Simulation summary

Calculations on tBuNH2 adsorbed on α-cristobalite SiO2(101) with 4.9 single silanols per nm² (coverage 0.61 per nm², intact) with rev-vdW-DF2//r²SCAN+rVV10 (remark: the same calculation in r2SCAN+rVV10 missed its lab check) yield an adsorption energy (negative if bound) of -0.94 eV. Calculations on Hf(NMe2)4 adsorbed on hydroxylated monoclinic ZrO2(-111), with 4.5 bridging OH per nm² (coverage 0.75 per nm², intact) with rev-vdW-DF2//r²SCAN+rVV10 (remark: not checked against measurements; a bond of the surface opens) yield an adsorption energy (negative if bound) of -2.35 eV. With RPBE//rev-vdW-DF2, we obtain for H2 on Cp-precovered Ru(10-15) (2.4 Cp/nm²) (1.69 nm² cell) (remark: the same calculation in rev-vdW-DF2 missed its lab check on clean surfaces; the search may have missed a lower arrangement of the layer) an adsorption energy E_ads (negative = bound) of -0.23 eV. With HSE06-D3//r²SCAN+rVV10, we obtain for WF6(ads) on bare α-phase Al2O3(0001) (coverage 0.73 per nm², intact) (remark: not checked against measurements; partly dissociated, with a bond stretched by over 18%; at best metastable, as a reacted form is lower in r2SCAN+rVV10; a bond of the surface opens) an adsorption energy (negative if bound) of -2.06 eV. Calculations on Hhfac adsorbed on Ir(111) (Hhfac: hexafluoroacetylacetone (enol)) with optB88-vdW//rev-vdW-DF2 (remark: the same calculation in rev-vdW-DF2 missed its lab check) yield an adsorption energy E_ads (negative = bound) of -1.73 eV and a ΔE_form (ref. H2O(g), CH4(g), HF(g), H2(g)) of 7.81 eV. With r²SCAN+rVV10, we obtain for AsH3 adsorbed on Si(100)-(2×1) with one NH2 and one H per dimer, all NH2 on the same side of the row (coverage 0.85 per nm², intact) (remark: not checked against measurements) an adsorption energy (negative if bound) of -0.20 eV. Calculations on (benzene)(1,3-cyclohexadiene)ruthenium adsorbed on Mo(110), with half a layer of O in threefold hollows (2×1) (coverage 0.89 per nm², intact) with r²SCAN+rVV10 in VASP (remark: not checked against measurements; partly dissociated, with a bond stretched by over 18%; at best metastable, as a reacted form is lower in r2SCAN+rVV10) yield an adsorption energy (negative if bound) of -1.12 eV. With CCSD(T)-corrected RPA+rSE//r²SCAN+rVV10, we obtain for AlMe2Cl adsorbed on β-Si3N4(10-10) with 4.5 NH2 and 4.5 NH per nm² (coverage 0.76 per nm², intact) (remark: not checked against measurements; counts from the monomer, though the vapour can be largely dimers) an adsorption energy (negative if bound) of -1.90 eV.